Simulation summary

Al₃InP₂As₂ (space group P3m1, no. 156), neutral arsenic vacancy defect (next to 4 Al), 32-atom cell, from the pure elements
functional: DFT-LDA
remark: doubtful: it includes the strain energy of another functional's geometry
defect formation energy: 4.0 eV

Cu₃Ag₄ (space group R3̄m, no. 166), neutral copper vacancy defect (next to 12 Cu), 28-atom cell, Ag-rich
functional: GGA-PBEsol
defect formation energy: 1.5 eV

Al₃Ni₄Hf (space group P4/mmm, no. 123), neutral aluminum-on-hafnium antisite defect, 32-atom cell, from the pure elements
functional: r²SCAN
defect formation energy: -0.1 eV

NiPdCoFe (space group P4mm, no. 99), neutral cobalt-on-palladium antisite defect, 32-atom cell, from the pure elements
functional: r²SCAN
remark: doubtful: it includes the strain energy of another functional's geometry
defect formation energy: -0.2 eV

InBiSe2 (space group R3m), neutral Se vacancy (site 1 of 2), 28-atom cell, from the pure elements
functional: HSE
remark: doubtful: it includes the strain energy of another functional's geometry
defect formation energy: 2.0 eV

MnCaBaTe₃ (space group Cmcm, no. 63), neutral calcium-on-barium antisite defect, 36-atom cell, from the pure elements
functional: DFT-LDA
remark: not the ground state; doubtful: it includes the strain energy of another functional's geometry
defect formation energy: 1.2 eV

TaZr₃Te₈ (space group R3̄m, no. 166), neutral tellurium vacancy defect (next to 3 Zr), 24-atom cell, from the pure elements
functional: PET-OMat-S (machine-learned potential)
remark: doubtful: it includes the strain energy of another functional's geometry
defect formation energy: 2.6 eV

ordered SrS₀.₂₅Se₀.₇₅ (space group P2/c, no. 13), neutral sulfur vacancy defect, 32-atom cell, from the pure elements
functional: GGA-PBEsol
defect formation energy: 4.8 eV

SrSbAsO6 (space group P312), neutral H interstitial, 27-atom cell, from the pure elements
functional: HSE
defect formation energy: 1.2 eV

AlPt₆Zr (space group P4/mmm, no. 123), neutral zirconium-on-platinum antisite defect (next to 4 Al and 8 Pt), 32-atom cell, from the pure elements
functional: PET-MAD-S 1.6 (machine-learned potential)
defect formation energy: -1.3 eV

YHBr₂ (space group R3m, no. 160), neutral hydrogen self-interstitial, 28-atom cell, from the pure elements
functional: SCAN+rVV10
defect formation energy: 2.8 eV

La3Al2I2 (space group P-1), neutral Al-on-I antisite (next to 5 La), 28-atom cell, from the pure elements
functional: GGA-PBEsol
defect formation energy: 3.6 eV